Formula	Space group	Case	Functional	Remark	Result	observed
tetragonal V2SiO5	I41/amd	under uniaxial strain of -4.5% in the [001] direction, other dimensions fixed	HSE	doubtful	theoretical bandgap energy 2.02 eV	-
trigonal MgCd3S3Se	P3m1	(0001) in-plane biaxial strain of +2.4%	PET-MAD-S 1.6 (machine-learned potential)	-	strain energy 7.885 meV per atom; average in-plane stress (tensile positive) 2.040 GPa	-
rhombohedral GeCl3	R-3	-	HSE06+D3	-	theoretical bandgap energy 4.88 eV	-
InGeTe3	P-31m	-	DFT-LDA	-	enthalpy of formation -0.18 eV per atom	-
tetragonal Zr5Co	P4/mmm	strained +1.5% in shear between [100] and [001]	r²SCAN	-	mean distance to the closest neighbouring atom 2.943 Å; smallest first-neighbour distance of zirconium 2.729 Å; maximum first-shell bond length around zirconium 3.227 Å	-
tetragonal TaMo4	I4/mmm	-	rev-vdW-DF2	-	mean atomic volume 16.0 Å^3/atom	-
monoclinic ScInAl2N4	P2/m	-	WC	-	theoretical bandgap energy 1.80 eV	-
beta-Co2As2O7	C2/m	-	HSE	-	lattice parameter a 6.577 Å; b 8.551 Å; c-axis lattice parameter 4.793 Å; mass density 4.791 g cm⁻³; mean distance to the closest neighbouring atom 1.749 Å; conventional unit-cell parameter β 102.5 °	-
Sc2Cu3Ga	R-3m	-	DFT-LDA	-	theoretical bandgap energy 0.00 eV	-
Pb2GeS2Se	I4/mmm	on the lattice of Pb2SnS2Se	HSE	-	theoretical bandgap energy 1.05 eV	-
triclinic TaTiMo10	P-1	-	GGA-PBEsol	without LO-TO splitting	top zone-centre optical mode 287 cm^-1	-
zinc-blende ZnO	-	+1.6% (110) biaxial strain, out-of-plane dimension fixed	r²SCAN0	-	theoretical lowest direct band-gap energy E_dir 3.274 eV	unstrained ZnO (zinc blende, F-43m): band gap = 3.27 eV
rhombohedral Y2PdTe	R3m	-	PET-OMat-S (machine-learned potential)	-	C44 36.10 GPa; νH 0.313; vL (polycrystal) 3.935 km/s; polycrystalline transverse sound velocity 2.052 km/s; θD^el 226.2 K	-
trigonal Ge2CdS2Te	P3m1	-	PET-OMAD-S (machine-learned potential)	-	enthalpy of formation -0.27 eV per atom	-
hexagonal MgLaCu2	P63/mmc	-	DFT-LDA	-	mean atomic volume 19.3 Å^3/atom	-
orthorhombic ZrNbCN	Pmma	-	GGA-PBEsol	-	compression modulus 285 GPa	-